Calculated properties

| Formula | Case | Method | Remark | Binding energy to the wall (positive if they attract) [eV] |
|---|---|---|---|---|
| substitutional Si_Hf defect at the (010) 180° domain wall of Pca2_1 Hf$_{0.5}$Zr$_{0.5}$O$_{2}$ | with the tetragonal pattern kept and the polar layers in register, cations ordered in planes that alternate along c, at -2% biaxial strain across the polar axis, charge 0, defect at (0, 0, 0) of the non-polar parent's cell, one defect per 53 Å² of wall | PBEsol on r2SCAN+rVV10 geometries | not checked against measurements; the wall slides freely from some places | 0.674 |